Calculated properties

r2SCAN+rVV10 run on surface of amorphous InGaZnO4, initially clean, on which O atoms at an areal density of 6.0 nm⁻² have each been replaced with 2 Br, 1.16 nm² cell (remark: a rebuilt layer, which a real surface needn't reach; from a provisional projection; one patch of a glass that a learned potential made) finished: mean ICOHP per Br–Ga bond, added Br with 1 Ga neighbours = -6.91 eV, mean Br-Ga bond order (ICOBI) for added Br bonded to 1 Ga = 0.98
r2SCAN with HSE06 band edges run on ferroelectric orthorhombic hafnium(IV) oxide, point defect Li_{Hf} finished: highest stable charge state = 1 e, lowest charge state that is stable = -3 e
r2SCAN on HSE06 geometries run on 4H-carborundum, N_{i}-As_{Si} associate, 4H polytype, charge +1, spin 1/2, on the quasi-cubic site of Si, about C1 symmetry, nucleus: Si with 1 N at 1.72 Å and 3 C at 1.84 to 1.91 Å, 2.52 Å from the atom with the most spin, mean of 2 alike (remark: the isotropic part lacks core polarization) finished: ²⁹Si isotropic hf coupling (A_xx + A_yy + A_zz)/3 = -76.3 MHz, ²⁹Si anisotropic HFCC A_aniso (A∥ = A_iso + 2A_aniso) = -5.02 MHz
ωB97M-V//r2SCAN+rVV10 run on Cl-covered Si(001)-2×1, strained by +3.0% in its plane, reaction SiH4(g) + Cl* → H* + SiH3Cl(g) (exchange with a surface group; the two bonds swap partners) at a surface Si atom, 2.51 nm² cell (remark: not checked against measurements) finished: adsorption energy of the reactant before it reacts (negative values mean binding) = -0.15 eV, E(separated products) − E(separated reactants) = 0.00 eV, energy change from separated reactants to products still adsorbed on the surface = -0.24 eV, E_des of the gaseous product = 0.24 eV
rev-vdW-DF2 on r2SCAN+rVV10 geometries run on one He atom on free-standing graphene with a 21.8° tilt boundary of pentagons and heptagons (remark: r2SCAN+rVV10 missed its lab check on the few such cases measured; partly strain, at r2SCAN+rVV10's lattice constant) finished: relative energy of the membrane-crossing TS (free gas + sheet = 0) = 5.45 eV, energy barrier E_b for crossing the membrane from the physisorption well = 5.48 eV
r2SCAN run on Ru (P63/mmc), in shear on (0001) along [1-100], other stresses relaxed finished: minimum acoustic wave modulus ρv_min² (12.2% shear strain) = 27.0 GPa
ωB97M-V//ωB97X-D3(BJ) run on gaseous In(SiCl3)Cl2, name: dichloro(trichlorosilyl)indium finished: E(cation, optimized) − E(cation, neutral geometry) = -0.79 eV, E(anion//anion) − E(anion//neutral) = -1.33 eV
r2SCAN run on tetragonal (P42/nmc) Hf0.5Zr0.5O2:Gd with Gd at a cation-site fraction of 12.5% and compensating V_O at an O-site fraction of 3.12%, clamped to the polar phase's (001) plane at 0% biaxial strain, in its own lowest orientation, one quasi-random Hf14Zr14Gd4O62 cell (remark: the same calculation in r2SCAN+rVV10 missed its lab check; the tetragonal cell is distorted, and is tetragonal only on average) finished: average clamped static dielectric constant = 31.1, out-of-plane static permittivity at fixed strain, fourfold axis in plane = 32.2, smallest eigenvalue of the static ε_r tensor at zero strain change = 27.6, intermediate principal value of the clamped static dielectric tensor = 30.2, largest principal static dielectric constant at fixed strain = 35.4
r2SCAN with spin–orbit coupling run on LaCu4P3 (P4/nmm, no. 129), r2SCAN structure finished: ballistic conductance per unit area across the (001) plane = 0.172 ×10¹⁵ S/m², ballistic conductance per unit area across the (100) plane = 0.215 ×10¹⁵ S/m², ballistic conductance per unit area across the (110) plane = 0.232 ×10¹⁵ S/m², ballistic conductance per unit area across the (101) plane = 0.225 ×10¹⁵ S/m², ballistic conductance per unit area across the (111) plane = 0.237 ×10¹⁵ S/m²
RPBE ΔSCF on r2SCAN+rVV10 geometries run on uncovered (110) face of tungsten, O atom (bonded to Ru, and to 3 W of the surface; one of 3 alike) of intact adsorbed RuO4, coverage 0.88 per nm² (remark: not checked against measurements; partly dissociated, with a bond stretched by over 18%; at best metastable, as a reacted form is lower) finished: ΔBE(O 1s) vs. O bonded to Ru in RuO4(g) (adsorbate-free surface work function Φ added) = -3.28 eV
RPBE on rescaled r2SCAN geometries run on NiAl (Pm-3m), free-standing 0.4 nm thick (110) film, 2 atomic layers (remark: not checked against measurements) finished: E − E_bulk per atom at 0 K = 0.558 eV/atom, excess energy per unit nominal surface area at 0 K = 1.49 J/m²
r2SCAN run on a-InGaZnO (In:Ga:Zn = 3:2:1), O atom (bonded to 2 In, 1 Ga and 1 Zn; 3.90 Å from the defect) at interstitial H (charge -1; as a hydroxyl; nearest metals Zn at 2.3 Å, Ga at 2.5 Å, In at 2.7 Å, In at 2.7 Å and In at 2.7 Å) (remark: not checked against measurements; a learned potential made the glass; it may ionize in a larger cell; metals trap two of the electrons, and in HSE06 such forms are almost never as stable as charge +1; includes a lasting rearrangement of the glass; without the cell's charged background, about 0.2 eV higher per unit of positive charge; with the core hole its sign may differ) finished: O 1s BE shift (initial state only) vs. mean O BE of the defect-free film = 0.43 eV, O 1s binding energy shift in the initial-state approximation, relative to the same atom without the defect = 0.06 eV
detailed balance with unit sticking on rev-vdW-DF2 run on TiI4 on the Si-terminated (021) facet of TiSi2 in the C49 structure (axis convention a < c < b) (remark: this method missed its lab check on binding energies; the surface itself rearranges) finished: log₁₀ of the desorption rate coefficient in s⁻¹ at 200 °C = -2.6, log₁₀ of the desorption rate coefficient in s⁻¹ at 300 °C = 1.0, log₁₀ of the desorption rate coefficient in s⁻¹ at 400 °C = 3.4
RPBE//rev-vdW-DF2 run on surface reaction CH3O_ads → CH3_ads + O_ads on single-crystal Mo(321) finished: activation energy (E_a) relative to the adsorbed reactant state = 1.37 eV
LAK on r2SCAN geometries run on amorphous In-Ga-Zn oxide (In:Ga:Zn = 1:1:4), Zn atom (neighbours O at 1.91, 1.98, 2.29 and 2.30 Å; H at 1.78 Å; nearest metal Ga at 2.87 Å; 1.78 Å from the defect) at an O vacancy holding one H (charge 0; as H on metal; the missing O was bonded to 1 Ga and 2 Zn; nearest metals Ga at 1.8 Å, Zn at 1.9 Å, Zn at 2.1 Å, Zn at 3.2 Å and Zn at 3.2 Å) (remark: not checked against measurements; a learned potential made the glass; the isotropic part lacks core polarization; this form is never the stable one in HSE06) finished: isotropic part of the ⁶⁷Zn hyperfine interaction = 13.7 MHz, smallest-magnitude principal value of the ⁶⁷Zn hyperfine tensor = 11.2 MHz, ⁶⁷Zn HFC tensor principal value of intermediate magnitude = 12.6 MHz, largest-magnitude principal value of the ⁶⁷Zn hyperfine tensor = 17.3 MHz
LDA on r2SCAN+rVV10 geometries run on unsupported (010) nanosheet comprising 6 cationic layers of orthorhombic Pca21-Hf0.5Zr0.5O2, polar axis c, Hf and Zr in alternate planes, with 2 HF taken up on each face per 27 Å² cell (remark: not checked against measurements; sensitive to the arrangement of H) finished: magnitude of the vacuum-level offset between the two faces = 0.00 eV
r2SCAN+rVV10//rev-vdW-DF2 run on C2H4 adsorbed on Pt(111) (remark: the same calculation in rev-vdW-DF2 missed its lab check on binding energies) finished: harmonic free energy of adsorption at 10 Pa and 200 °C = -0.50 eV, harmonic free energy of adsorption at 10 Pa and 300 °C = -0.25 eV, harmonic free energy of adsorption at 10 Pa and 400 °C = 0.00 eV
r2SCAN+rVV10 run on a free-standing (011) film of 12 cation layers cut from polar orthorhombic (Pca21) ZrO2, polar axis c, with 1 × (OH⁻ added on the positive face and H⁺ added on the negative face) per 38 Å² cell (remark: not checked against measurements; sensitive to the arrangement of H; the k-mesh can miss a band edge) finished: ionization energy at the positive polar face = 6.91 eV, E_vac − E_VBM at the negative polar surface = 5.65 eV, EA (positive polar face) = 3.22 eV, electron affinity (negative polarization face) = 1.96 eV, calculated band-gap energy (counting any surface states) = 3.69 eV
harmonic transition-state theory on rev-vdW-DF2 run on the reaction SiFCH3* → SiCH3* + F* on Ir(111) (remark: this method missed its lab check on barriers) finished: log10 of the rate constant of the forward reaction in s⁻¹ at 200 °C = 1.7, log10 of the rate constant of the forward reaction in s⁻¹ at 300 °C = 3.6, log10 of the rate constant of the forward reaction in s⁻¹ at 400 °C = 5.0, log10 of the site-normalized backward rate constant in s⁻¹ at unit coverages, 300 °C = 12.7
B2GP-PLYP-D3(BJ)//ωB97X-D3(BJ) run on the gas-phase dissociative electron attachment e⁻ + AlH3(OH2) → AlH2(OH2) + H⁻ (remark: not checked against measurements) finished: 0 K thermochemical limit for the reaction = 3.15 eV
r2SCAN + a Boltzmann size-effect model run on MgPd5P (P4/mmm), (100) top surface, current along [010], single crystal with fully diffuse surfaces (remark: not checked against measurements; its bulk resistivity comes from a calculation that missed its lab check) finished: electrical resistivity at T = 295 K for a square cross-section interconnect line with 5 nm width = 44.5 μΩ-cm, electrical resistivity at T = 295 K for a square cross-section interconnect line with 10 nm width = 28.7 μΩ-cm, electrical resistivity at T = 295 K for a square cross-section interconnect line with 20 nm width = 20.5 μΩ-cm
ωB97M-V//ωB97X-D3(BJ) run on gaseous MoFCl, name: chlorofluoromolybdenum finished: E(cation, optimized) − E(cation, neutral geometry) = -0.17 eV, E(anion//anion) − E(anion//neutral) = -0.72 eV
PBE0-D3(BJ)//ωB97X-D3(BJ) run on gas-phase dissociative ionization e⁻ + SeH(OtBu) → Se(OtBu)⁺ + H + 2 e⁻ (remark: not checked against measurements) finished: 0 K thermochemical limit for the reaction = 10.99 eV
DD-RSH-CAM run on rhombohedral aluminium trifluoride, point defect Zr_{Al} finished: closest zirconium–fluorine distance, charge state +1 = 1.96 Å, Zr dopant offset from the lattice site at q = +1 = 0.01 Å, closest zirconium–fluorine distance, charge state 0 = 2.02 Å, Zr dopant offset from the lattice site at q = 0 = 0.00 Å, closest zirconium–fluorine distance, charge state -1 = 1.93 Å, Zr dopant offset from the lattice site at q = -1 = 0.59 Å
r2SCAN+rVV10 run on methylated a-SiO2 (SiOCH model) with 2.8 Si-CH3 and 1.4 OH per nm², reaction O-[C10H23Si]* + Ru(EtCp)2 → O-Ru(EtCp)* + [C10H23Si]EtCp (Ru(EtCp)2 = bis(ethylcyclopentadienyl)ruthenium) at a full inhibitor layer of (dimethylamino)dimethyl(octyl)silane (bound by SiMe2(nOct)(NMe2) + H* → SiC10H23* + C2H7N; 0.7 per nm²), 1.45 nm² cell (remark: not checked against measurements; one patch of a glass that a learned potential made; the slab may have a lower form) finished: ΔE_r for forming the adsorbed products from the non-interacting reactants = 2.95 eV, E(separated products) − E(separated reactants) = 3.83 eV
ωB97X-D3(BJ) run on homogeneous gas reaction in which MoOF4 and AlH(CH3)2 swap ligands to yield MoH(O)F3 and Al(CH3)2F finished: r(Al–F) for the bond formed in the second product = 1.67 Å, Mayer bond order of the new Al-F bond in the second product = 1.06, Hirshfeld charge of the aluminum atom in the second product = 0.65 e
ωB97M-V//ωB97X-D3(BJ) run on gas-phase dissociation ScCl2(OMe)⁺ → ScCl(OMe) + Cl⁺ (remark: not checked against measurements) finished: 0 K dissociation energy = 8.13 eV
r2SCAN+rVV10 on r2SCAN geometries run on aluminium (Fm-3m, no. 225), cleavage along a (111) plane doped with V at Al sites, 3.63 V per nm² or 1 per 4 primitive cells of the plane, neutral cell, cut between atomic planes 2.30 Å apart (remark: the same calculation in r2SCAN missed its lab check) finished: change in relaxed cleavage energy per vanadium atom (energy of segregation from the crystal to the cleaved surface, negative means embrittlement) = 0.37 eV, relative change in relaxed W_sep vs. the pure crystal = 9.9 %
harmonic transition-state theory on r2SCAN+rVV10//rev-vdW-DF2 run on CoH(PF3)(ads) → Co(PF3)(ads) + H(ads) on CoSi(100) with mixed Co/Si termination (remark: the same calculation in rev-vdW-DF2 missed its lab check on barriers; the energy of spin polarization is rev-vdW-DF2's; the slab's lower magnetic state isn't used) finished: log10 of the site-normalized backward rate constant in s⁻¹ at unit coverages, 300 °C = 12.5
transition-state theory on HSE06-D3(BJ)//r2SCAN+rVV10 run on amorphous Si3N4 with surface densities of 4.3 NH2 and 4.3 NH per nm², reaction N-H* + MoO2Br2 → N-MoOBr2(OH)*, 1.16 nm² cell, gas at 10 Pa (remark: r2SCAN+rVV10 missed its lab check on sticking probabilities; a lower path may exist; its edge-sharing tetrahedra may be unusually reactive; one patch of a glass that a learned potential made; the product can fall back, so it assumes a further step that takes 1 s; the product is barely a minimum; the slab has a lower form; with estimated vibrations) finished: log10(r_net / s⁻¹) per site at 150 °C, competing reactions neglected = -6.4, log10(r_net / s⁻¹) per site at 250 °C, competing reactions neglected = -5.1, log10(r_net / s⁻¹) per site at 350 °C, competing reactions neglected = -4.7, log10(r_net / s⁻¹) per site at 450 °C, competing reactions neglected = -5.8
r2SCAN+rVV10 run on rutile cell of 8 TiO2 formula units with 2 Ti replaced with La and 1 O atom removed, lowest arrangement found, (101) film clamped to the lattice of SnO2, space group P1 (remark: not checked against measurements; the rutile cell is probably only metastable; the rutile cell is partly reconstructed; for one orientation of the dopants) finished: strain energy relative to the unstrained cell = 48.4 meV per formula unit, mean biaxial stress (negative if compressive) = -5.2 GPa, in-plane film strain due to the basal lattice mismatch (positive if tensile) = -4.84 %, imposed in-plane lattice strain via the c-axis length (+ = tensile) = 3.64 %
LDA run on ZrO2:Ge (space group P42/nmc, 12.5 at.% Ge on a cation basis, dopants successively filling neighboring cation planes ⊥ the polar phase's a axis), stress-free, Zr28Ge4O64 cell (remark: the same calculation in r2SCAN+rVV10 missed its lab check; the tetragonal cell is distorted, and is tetragonal only on average) finished: average clamped static dielectric constant = 32.9, smallest eigenvalue of the static ε_r tensor at zero strain change = 20.9, intermediate principal value of the clamped static dielectric tensor = 38.7, largest principal static dielectric constant at fixed strain = 39.0